Calculated properties

IrPt in I4_1/amd, no. 141 by r²SCAN => theoretical energy gap 0.00 eV
Pb3SnS4 in R-3m, no. 166, (0001) biaxial strain, ε = -1.2% by HSE06 => theoretical energy gap 0.33 eV